DFT results

Q: What does LC-ωPBE-D3(BJ)/SMD//B3LYP-D4 give for the breaking of the Si-O bond in a cluster model of SiO$_2$, Si(OH)F$_2$-OSiH$_3$, on reaction with F⁻ in the aqueous phase (no further explicit waters, etchant at 1 mol/L, associative path) (remark: this method missed its lab check; with so few waters the separated reactants lie too high, so the etchant seems too reactive)?
A: The Gibbs energy barrier at 25 °C (largest rise from the reactants or any minimum reached first) is 98.2 kJ/mol and the log10 of the Eyring rate per bond in s⁻¹ (25 °C, 1 mol/L of etchant) is -4.4.

Task: estimate the LC-ωPBE-D3(BJ)/SMD//B3LYP-D4 result for the aqueous Ge(OH)F$_2$-OGe(OH)$_3$ + OH⁻ reaction (Ge–O cleavage, GeO$_2$ cluster model) (3 additional explicit H₂O, etchant at 1 mol L⁻¹, alternative pathway (associative) rather than the lowest found) (remark: this method missed its lab check).
Answer: Gibbs energy barrier at 25 °C (largest rise from the reactants or any minimum reached first) 58.2 kJ/mol

Task: estimate the ωB97M-V/SMD//B3LYP-D4 result for the breaking of the Si-Ge bond in a cluster model of SiGe, Si(GeH$_3$)F$_2$-GeH$_3$, on reaction with F⁻ in the aqueous phase (3 additional explicit H₂O, etchant at 1 mol L⁻¹, alternative pathway (associative) rather than the lowest found) (remark: this method missed its lab check; rough, as a constrained structure stands in for a saddle; ωB97M-V's barriers for Ge and SiGe are far above those from measured etch rates).
Answer: Gibbs energy barrier at 25 °C (largest rise from the reactants or any minimum reached first) 40.1 kJ/mol

Task: estimate the r2SCAN-D4/SMD//B3LYP-D4 result for the aqueous cleavage of the Si-B bond of SiH2(OH)-BH3⁻ (a cluster model of boron-doped silicon) by F⁻ (3 extra explicit H2O, [etchant] = 1 M, direct route, no adduct) (remark: this method missed its lab check; continuum solvation is poor at so high a charge).
Answer: Gibbs energy barrier at 25 °C (largest rise from the reactants or any minimum reached first) 132.0 kJ/mol and log10 of the Eyring rate per bond in s⁻¹ (25 °C, 1 mol/L of etchant) -10.3

Task: estimate the r2SCAN-D4/SMD//B3LYP-D4 result for Si-F hydrolysis (aq., HF-assisted, SiH$_2$(SiH$_3$)-F cluster for post-halogen-etch Si) (associative pathway, 3 additional explicit waters, etchant concentration 1 mol/L) (remark: this method missed its lab check).
Answer: Gibbs energy barrier at 25 °C (largest rise from the reactants or any minimum reached first) 54.8 kJ/mol and log10 of the Eyring rate per bond in s⁻¹ (25 °C, 1 mol/L of etchant) 3.2

Q: What does r2SCAN-D4/SMD//B3LYP-D4 give for aqueous-phase acidic hydrolysis of the silicon–nitrogen bond by H$_3$O⁺ in silicon nitride modeled as the Si(NH$_2$)F$_2$-N(SiH$_3$)$_2$ cluster (associative pathway, 3 additional explicit waters, etchant concentration 1 mol/L) (remark: this method missed its lab check; ωB97M-V's Si-N barriers are far below those from measured etch rates)?
A: The Gibbs energy barrier at 25 °C (largest rise from the reactants or any minimum reached first) is 37.1 kJ/mol and the log10 of the Eyring rate per bond in s⁻¹ (25 °C, 1 mol/L of etchant) is 6.3.

Q: What does ωB97M-V/SMD//B3LYP-D4 give for the aqueous oxidation of the Ge-Ge bond of GeH2(GeH3)-GeH3 (a cluster model of germanium) by H2O2 with NH3 (3 further explicit waters, etchant at 1 mol/L, its parts already together, one-step oxidation) (remark: this method missed its lab check; probably too high, as this functional overestimates saddles with a long O-O bond; ωB97M-V's barriers for Ge and SiGe are far above those from measured etch rates)?
A: The Gibbs energy barrier at 25 °C (largest rise from the reactants or any minimum reached first) is 148.1 kJ/mol and the log10 of the Eyring rate per bond in s⁻¹ (25 °C, 1 mol/L of preassociated etchant) is -13.2.

Q: What does LC-ωPBE-D3(BJ)/SMD//B3LYP-D4 give for the aqueous oxidation of the Si-H bond of Si(SiH3)(CH3)(OH)-H (a cluster model of silicon with carbon) by HO2⁻ (extra explicit H2O: 3, etchant: 1 mol/L, reaction type: multistep oxidation) (remark: this method missed its lab check)?
A: The Gibbs energy barrier at 25 °C (largest rise from the reactants or any minimum reached first) is 90.8 kJ/mol and the log10 of the Eyring rate per bond in s⁻¹ (25 °C, 1 mol/L of etchant) is -3.1.